Simulation summary

r²SCAN+rVV10 with HSE06 band edges run on AuZn (100) on a PbS (100) substrate (remark: this method failed a lab check: a barrier's change between two metals on one substrate) finished: hole barrier = 0.624 eV
r²SCAN with HSE06 band edges run on Ir3Ta deposited on HfO2 (remark: a learned potential made the glass; doubtful) finished: hole barrier = 3.48 eV
r²SCAN+rVV10 with HSE06 band edges run on ScPt3 (110) on a Pb2ZrTiO6 (100) [perovskite (110)] substrate, coincidence cell 3 (remark: this method failed a lab check: a barrier's change between two metals on one substrate) finished: hole barrier = 1.98 eV
r²SCAN with HSE06 band edges run on NbV deposited on Al2O3 (remark: a learned potential made the glass; doubtful) finished: hole barrier = 4.65 eV
r²SCAN with HSE06 band edges run on Pb3Ir deposited on HfO2 (remark: a learned potential made the glass; doubtful) finished: hole barrier = 3.70 eV
r²SCAN with HSE06 band edges run on Hf3Pt deposited on ZrO2 (remark: a learned potential made the glass; doubtful) finished: hole barrier = 4.24 eV
r²SCAN with HSE06 band edges run on Mn deposited on Al2O3 (remark: a learned potential made the glass; doubtful) finished: hole barrier = 4.13 eV
r²SCAN with HSE06 band edges run on AuY deposited on HfO2 (remark: a learned potential made the glass; doubtful) finished: hole barrier = 4.39 eV
r²SCAN+rVV10 with HSE06 band edges run on TiN (100) on a cubic CsPbBr3 (100) substrate (remark: this method failed a lab check: a barrier's change between two metals on one substrate) finished: hole barrier = 1.38 eV
r²SCAN with HSE06 band edges run on V3Bi deposited on ZrO2 (remark: a learned potential made the glass; doubtful) finished: hole barrier = 3.78 eV
r²SCAN with hybrid band edges run on interface between B0.7Ge0.3O1.65 and 4H-SiC (remark: a learned potential made the glass) finished: hole barrier = 3.28 eV
r²SCAN with HSE06 band edges run on CdTi deposited on ZrO2 (remark: a learned potential made the glass; doubtful) finished: hole barrier = 4.18 eV
r²SCAN with HSE06 band edges run on MoRe on amorphous SiO2 (remark: a learned potential made the glass; doubtful) finished: hole barrier = 5.05 eV
r²SCAN with HSE06 band edges run on NiPd deposited on ZrO2 (remark: a learned potential made the glass; doubtful) finished: hole barrier = 3.29 eV
r²SCAN+rVV10 with HSE06 band edges run on Ta (111)/1L-Bi2Se3 (remark: the sheet didn't stay whole; this method failed a lab check: a barrier's change between two contacts, against spectra) finished: hole barrier = 1.23 eV
r²SCAN with HSE06 band edges run on Sb on amorphous SiO2 (remark: a learned potential made the glass; doubtful) finished: hole barrier = 5.14 eV
r²SCAN with HSE06 band edges run on Hf3Pd deposited on ZrO2 (remark: a learned potential made the glass; doubtful) finished: hole barrier = 4.19 eV
r²SCAN with HSE06 band edges run on Ir3Pt deposited on SiO2 (remark: a learned potential made the glass; doubtful) finished: hole barrier = 4.10 eV
r²SCAN with HSE06 band edges run on Zr3In on amorphous SiO2 (remark: a learned potential made the glass; doubtful) finished: hole barrier = 5.36 eV
r²SCAN+rVV10 with HSE06 band edges run on Al (100)/1L-BiOCl (remark: this method failed a lab check: a barrier's change between two contacts, against spectra) finished: hole barrier = 3.71 eV
r²SCAN with HSE06 band edges run on PtZr deposited on SiO2 (remark: a learned potential made the glass; doubtful) finished: hole barrier = 5.58 eV
r²SCAN with HSE06 band edges run on Ru3Ti deposited on SiO2 (remark: a learned potential made the glass; doubtful) finished: hole barrier = 5.01 eV
r²SCAN with HSE06 band edges run on Nb3Ti deposited on ZrO2 (remark: a learned potential made the glass; doubtful) finished: hole barrier = 4.17 eV
r²SCAN+rVV10 with HSE06 band edges run on NbSe2/1L-PbI2 (remark: this method failed a lab check: a barrier's change between two contacts, against spectra) finished: hole barrier = 1.10 eV
r²SCAN with HSE06 band edges run on Cr3Ti deposited on ZrO2 (remark: a learned potential made the glass; doubtful) finished: hole barrier = 3.98 eV
r²SCAN with hybrid band edges run on interface between Tb0.9Hf0.1O1.55 and GaN (remark: a learned potential made the glass; 4f levels left out) finished: hole barrier = 1.36 eV
r²SCAN with hybrid band edges run on interface between Zr0.6Y0.4O1.8 and GaN (remark: a learned potential made the glass) finished: hole barrier = 1.15 eV
r²SCAN with HSE06 band edges run on Cd3Pt deposited on HfSiO4 (remark: a learned potential made the glass; doubtful) finished: hole barrier = 4.67 eV
r²SCAN with HSE06 band edges run on IrTl on amorphous HfSiO4 (remark: a learned potential made the glass; doubtful) finished: hole barrier = 4.81 eV
r²SCAN with HSE06 band edges run on TiSi deposited on ZrO2 (remark: a learned potential made the glass; doubtful) finished: hole barrier = 4.02 eV
r²SCAN with HSE06 band edges run on Pt3Nb deposited on Al2O3 (remark: a learned potential made the glass; doubtful) finished: hole barrier = 3.47 eV
r²SCAN with HSE06 band edges run on PtRe deposited on HfO2 (remark: a learned potential made the glass; doubtful) finished: hole barrier = 3.38 eV